Computed values

formula  system  functional  remark  shortest bond length Al-N [Å]  longest bond length Al-N [Å]  bond length Al-O (to the adsorbate) [Å]
AlN(0001) with 0.75 F per top-layer Al atom  surface Al atom (bonded to 3 N, and to O of the adsorbate; 1.8 Å below the adsorbate-free surface's top heavy atom) beside intact adsorbed H2O, coverage 1.00 per nm²  r²SCAN+rVV10  the slab has an unscreened polarization field; a bond of the surface opens  1.88  1.89  1.85